Simulation summary

We ran PET-OMat-S (machine-learned potential) on Si3Ge2Sn (P3m1) (+3.6% biaxial strain in the (0001) plane) and found that its elastic strain energy is 25.94 meV/atom and its average in-plane stress (σ_xx + σ_yy)/2 (tensile > 0) is 4.501 GPa. We ran GGA-PBE on Ni2Co3SrAs3 (No. 63) and found that its V/N is 15.0 Å^3/atom. When AlTi2La3O9 (No. 123) is calculated with MACE-MPA-0 (machine-learned potential), the B_0 is 202 GPa. We ran HSE06@PBE on a free-standing 2D crystal of ordered InSe0.75S0.25 (in-plane ε_xx = ε_yy = +2%) and found that its calculated E_g is 1.74 eV. We ran GGA-PBEsol on ordered LiCa2Zn0.5Cd0.5 (No. 166) (+3% (0001) biaxial strain) and found that its V/N is 28.0 Å^3/atom. We ran GGA-PBE on ordered SrHf0.5Ti0.5O3 (No. 38) (ε_[010] = -1%, uniaxial) (remark: doubtful) and found that its m_h* (harmonic average over directions) is 1.418 m_e. We ran GGA-PBEsol on Sn2YKO6 (No. 123) and found that its elastic stiffness c33 is 322.7 GPa and its elastic stiffness c44 is 75.17 GPa. We ran GGA-PBEsol on Sn2Cu3Ni3 (No. 6) (at 2.5 GPa) and found that its a-axis length is 4.577 Å, its cell length b is 4.235 Å, its c-axis lattice parameter is 5.298 Å, its density ρ is 9.768 g/cc, its mean nearest-neighbour (NN) spacing is 2.550 Å and its shortest Sn–neighbor distance in the first coordination shell is 2.606 Å.